{"formula": "Pt", "sg": "I4/mmm, tetragonal", "case": "(110) surface, t_film = 16.6 Å", "xc": "MEAM (force field)", "specific surface energy [J/m2]": 1.14, "experimental value": "Pt (Fm-3m): mean surface energy = 2.28 J/m² (polycrystal)"}
{"formula": "CrMo", "sg": "Pm-3m, cubic", "case": "(110) surface, t_film = 6.3 Å", "xc": "DFT-LDA", "remark": "doubtful: it includes the strain energy of another functional's geometry", "specific surface energy [J/m2]": 3.51}
{"formula": "Ta4Ru5Zn", "sg": "P4/mmm", "case": "(110) surface, 8.9 Å film", "xc": "HSE12", "remark": "doubtful: it includes the strain energy of another functional's geometry", "specific surface energy [J/m2]": 2.32}
{"formula": "Mo3V3Si2", "sg": "R32, rhombohedral", "case": "(10-10) surface, t_film = 7.8 Å", "xc": "r2SCAN+D3(BJ)", "specific surface energy [J/m2]": 3.50}
{"formula": "LaCO", "sg": "C2/m, monoclinic", "case": "(010) surface, t_film = 5.9 Å", "xc": "DFT (PBEsol)", "specific surface energy [J/m2]": 0.90}
{"formula": "GaNiLa2Si2", "sg": "Imm2, orthorhombic", "case": "(100) surface, t_film = 6.2 Å", "xc": "r2SCAN meta-GGA", "specific surface energy [J/m2]": 1.40}
{"formula": "CuY2O4", "sg": "Cmce, orthorhombic", "case": "(110) surface, t_film = 4.9 Å", "xc": "DFT (PBEsol)", "specific surface energy [J/m2]": 1.65}
{"formula": "CoRu2", "sg": "P-3m1, trigonal", "case": "(0001) surface, t_film = 18.9 Å", "xc": "DFT (PBEsol)", "specific surface energy [J/m2]": 2.81}
{"formula": "GaPd2Y", "sg": "Pnma, orthorhombic", "case": "(110) surface, t_film = 7.6 Å", "xc": "DFT-LDA", "remark": "doubtful: it includes the strain energy of another functional's geometry", "specific surface energy [J/m2]": 1.48}
{"formula": "Rh3Ta", "sg": "R-3m, rhombohedral", "case": "(0001) surface, t_film = 11.0 Å", "xc": "r2SCAN meta-GGA", "specific surface energy [J/m2]": 2.53}
{"formula": "RuK2Cl4Br2", "sg": "I4/mmm, tetragonal", "case": "(101) surface, t_film = 11.4 Å", "xc": "DFT-LDA", "remark": "doubtful: it includes the strain energy of another functional's geometry", "specific surface energy [J/m2]": 0.14}
{"formula": "NbZr3N4", "sg": "R-3m, rhombohedral", "case": "(11-20) surface, t_film = 8.0 Å", "xc": "PET-OMat-S (machine-learned potential)", "specific surface energy [J/m2]": 2.21}
{"formula": "TiAlSiN", "sg": "P63mc, hexagonal", "case": "(11-20) surface, t_film = 5.7 Å", "xc": "HSE06 hybrid DFT", "remark": "doubtful: it includes the strain energy of another functional's geometry", "specific surface energy [J/m2]": 0.63}
{"formula": "CrLaS3", "sg": "Pnma, orthorhombic", "case": "(010) surface, t_film = 3.8 Å", "xc": "r2SCAN+rVV10", "remark": "doubtful: it includes the strain energy of another functional's geometry", "specific surface energy [J/m2]": 0.80}
{"formula": "Sc2Zr3Zn2", "sg": "R3m", "case": "(11-20) surface, 7.2 Å film", "xc": "HSE06 hybrid DFT", "remark": "doubtful: it includes the strain energy of another functional's geometry", "specific surface energy [J/m2]": 1.61}
{"formula": "CrAl8", "sg": "I4/mmm", "case": "(001) surface, 3.9 Å film", "xc": "DFT (PBEsol)", "specific surface energy [J/m2]": 1.34}
{"formula": "TaMo3", "sg": "Fm-3m", "case": "(110) surface, 6.7 Å film", "xc": "PET-OMAD-S (machine-learned potential)", "specific surface energy [J/m2]": 3.04}
{"formula": "Y3C2", "sg": "P-3m1, trigonal", "case": "(11-20) surface, t_film = 5.4 Å", "xc": "DFT (PBEsol)", "specific surface energy [J/m2]": 1.67}
{"formula": "BiSnCuTe3", "sg": "P21/m, monoclinic", "case": "(100) surface, t_film = 9.0 Å", "xc": "BEEF-vdW", "remark": "doubtful: it includes the strain energy of another functional's geometry", "specific surface energy [J/m2]": 0.29}
{"formula": "Rh5Cu", "sg": "C2/m", "case": "(010) surface, 3.8 Å film", "xc": "r2SCAN+D3(BJ)-ATM", "specific surface energy [J/m2]": 2.69}
{"formula": "Co2La2Mg3", "sg": "C2/m, monoclinic", "case": "(100) surface, t_film = 5.0 Å", "xc": "MACE-MPA-0 (machine-learned potential)", "specific surface energy [J/m2]": 0.56}
{"formula": "hcp Au", "sg": "P63/mmc", "case": "(11-20) surface, 8.5 Å film", "xc": "r2SCAN meta-GGA", "remark": "doubtful", "specific surface energy [J/m2]": 0.95, "experimental value": "Au (fcc, Fm-3m): mean surface energy = 1.4 J/m² (solid surface tension)"}
{"formula": "Sc4Ru2PdGa", "sg": "R-3m", "case": "(11-20) surface, 6.8 Å film", "xc": "HSE06 hybrid DFT", "remark": "doubtful: it includes the strain energy of another functional's geometry", "specific surface energy [J/m2]": 1.67}
{"formula": "scheelite-type CsTcO4", "sg": "I41/a", "case": "(001) surface, 13.9 Å film", "xc": "rSCAN", "remark": "doubtful: it includes the strain energy of another functional's geometry", "specific surface energy [J/m2]": 0.13}